Pd2PTe3 (P-3m1, trigonal) was studied in r²SCAN, where its density of states within about 0.4 eV of the Fermi level equals 0.417 states/eV per atom. ThCr2Si2-type NpCo2Si2 was studied in PBEsol+SOC, where its density of states within about 0.4 eV of the Fermi level equals 1.456 states/eV per atom, its largest spin moment on one atom equals 2.862 μB and its largest orbital moment on one atom, in size equals 2.859 μB. Within AM05, V2Ru4ZnSi (P4/nmm) is found to have a density of states within about 0.4 eV of the Fermi level of 0.355 states/eV per atom. Mg8Pt4Pd2LiZn (P2/m, monoclinic) was studied in HSE12s, where its density of states within about 0.4 eV of the Fermi level equals 0.288 states/eV per atom. Within SG4, SrIr2In9 (P6/mmm, hexagonal) (-1.2% isotropic strain within the (11-20) plane) is found to have a density of states within about 0.4 eV of the Fermi level of 0.310 states/eV per atom. Within LDA, NiMn (P4/mmm, tetragonal) is found to have a density of states within about 0.4 eV of the Fermi level of 1.218 states/eV per atom and a largest spin moment on one atom of 2.141 μB. Sr2ZrBiO6 (P2_1/c, monoclinic) (+1.5% [010] uniaxial strain) was studied in r²SCAN, where its density of states within about 0.4 eV of the Fermi level equals 0.206 states/eV per atom, its energy relative to the unstrained cell equals 1.638 meV/atom and its uniaxial stress, positive in tension equals 2.537 GPa. Within LDA, Ni2P (I4/mcm, tetragonal) is found to have a density of states within about 0.4 eV of the Fermi level of 0.612 states/eV per atom. Within r²SCAN, TaW4MoAs6 (P3m1, trigonal) (-1.6% [0001] uniaxial strain) is found to have a density of states within about 0.4 eV of the Fermi level of 0.915 states/eV per atom, an energy relative to the unstrained cell of 2.897 meV/atom and a uniaxial stress, positive in tension of -3.864 GPa. ordered Y3RhAl2.5Ga0.5Ge2 (Amm2, orthorhombic) was studied in r²SCAN, where its density of states within about 0.4 eV of the Fermi level equals 0.284 states/eV per atom. Within LDA, FeBiO4 (I4_1/a, tetragonal) is found to have a density of states within about 0.4 eV of the Fermi level of 0.328 states/eV per atom, a spin polarisation near the Fermi level of 78.79 % and a largest spin moment on one atom of 2.561 μB. Within HSE06, Y4Ir7Pb6 (Im-3m, cubic) (+0.5% [001] uniaxial strain) is found to have a density of states within about 0.4 eV of the Fermi level of 0.296 states/eV per atom, an energy relative to the unstrained cell of 0.344 meV/atom and a uniaxial stress, positive in tension of 1.055 GPa. Within PBEsol, RuPd3Ir2Si3 (Ima2) is found to have a density of states within about 0.4 eV of the Fermi level of 0.690 states/eV per atom and an energy relative to the Amm2 order of 1.777 meV/atom. Within LDA, Fe2Pd6Au (Fmmm, orthorhombic) (in the ferromagnetic phase) is found to have a density of states within about 0.4 eV of the Fermi level of 0.869 states/eV per atom, a spin polarisation near the Fermi level of -43.41 % and a largest spin moment on one atom of 2.985 μB. Within r2SCAN-L, TaMoCN (P3m1) (P3m1 order with 6% unlike pairs) is found to have a density of states within about 0.4 eV of the Fermi level of 0.377 states/eV per atom. Within LDA, 9R-BaRuO3 (R-3m, rhombohedral) (uniaxially strained by +1.5% along [1-100], zero transverse strain) is found to have a density of states within about 0.4 eV of the Fermi level of 0.610 states/eV per atom. Ta2MnCuPt12 (I4/mmm, tetragonal) was studied in PBEsol, where its density of states within about 0.4 eV of the Fermi level equals 0.619 states/eV per atom, its spin polarisation near the Fermi level equals 11.47 % and its largest spin moment on one atom equals 3.851 μB. MgMnRu2 (R-3m, rhombohedral) was studied in HSE06, where its density of states within about 0.4 eV of the Fermi level equals 0.611 states/eV per atom, its spin polarisation near the Fermi level equals -25.28 % and its largest spin moment on one atom equals 4.074 μB. Within LDA, FePt2Zn (Pmmm, orthorhombic) (magnetic configuration: parallel) is found to have a density of states within about 0.4 eV of the Fermi level of 0.652 states/eV per atom, a spin polarisation near the Fermi level of -54.86 % and a largest spin moment on one atom of 3.011 μB. Within AM05, Rb2MnFeC6N6 (Fm-3m, cubic) (-1% [111] uniaxial strain) is found to have a density of states within about 0.4 eV of the Fermi level of 0.269 states/eV per atom, a spin polarisation near the Fermi level of -88.69 % and a largest spin moment on one atom of 0.871 μB. Within WC, B5Al3N4As4 (R3m, rhombohedral) is found to have a density of states within about 0.4 eV of the Fermi level of 0.141 states/eV per atom. BaFeCoP2 (I-4m2, tetragonal) was studied in r²SCAN, where its density of states within about 0.4 eV of the Fermi level equals 0.464 states/eV per atom. Fe2PtPd4Ni5 (Pm, monoclinic) (+2.25% (001) biaxial strain, out-of-plane dimension fixed) was studied in PBEsol, where its density of states within about 0.4 eV of the Fermi level equals 1.089 states/eV per atom, its spin polarisation near the Fermi level equals -52.05 %, its largest spin moment on one atom equals 3.087 μB, its energy relative to the unstrained cell equals 17.31 meV/atom and its mean in-plane stress, positive in tension equals 9.425 GPa. Within v2-sregTM, HfZrB (P2/m, monoclinic) (+1.6% isotropic strain within the (001) plane) is found to have a density of states within about 0.4 eV of the Fermi level of 0.609 states/eV per atom. Within HSEsol+SOC, MoWCoNi2Si4 (C2, monoclinic) (C2 ordering, 100% unlike pairs) is found to have a density of states within about 0.4 eV of the Fermi level of 0.316 states/eV per atom. MoPt2Cd (P4/mmm) (on the lattice of CrPt2Cd) was studied in r²SCAN, where its density of states within about 0.4 eV of the Fermi level equals 0.559 states/eV per atom. ordered NbMo0.5W0.5Se4 (Pm, monoclinic) was studied in rev-vdW-DF2, where its density of states within about 0.4 eV of the Fermi level equals 0.427 states/eV per atom. AlB5N3P3 (Cm, monoclinic) was studied in r²SCAN, where its density of states within about 0.4 eV of the Fermi level equals 0.121 states/eV per atom. Mo3Si4C7 (R3m, rhombohedral) (at 2.5 GPa) was studied in r²SCAN (remark: doubtful: the average over energy may be far from the value at the Fermi level itself, and can even change the other way), where its density of states within about 0.4 eV of the Fermi level equals 0.339 states/eV per atom. Co6Sn5Al (Cmmm) (+2.4% biaxial strain in the (010) plane) was studied in HSE06, where its density of states within about 0.4 eV of the Fermi level equals 0.203 states/eV per atom, its spin polarisation near the Fermi level equals 14.92 % and its largest spin moment on one atom equals 1.209 μB. Within PBEsol, Ir2Pd2CoNi3Si4 (Fmm2, orthorhombic) (shear strain of +2.25% between the [010] and [100] directions) is found to have a density of states within about 0.4 eV of the Fermi level of 0.533 states/eV per atom, an energy relative to the unstrained cell of 2.218 meV/atom and a shear stress of 2.590 GPa. Within r²SCAN, Ba4Pd4Li3CdZn4 (R3m, rhombohedral) is found to have a density of states within about 0.4 eV of the Fermi level of 0.523 states/eV per atom, a shear modulus (Hill average) of 13.69 GPa, a Young's modulus (Hill average) of 36.80 GPa, an elastic constant C11 of 74.29 GPa, an elastic constant C12 of 41.17 GPa and an elastic constant C13 of 23.40 GPa.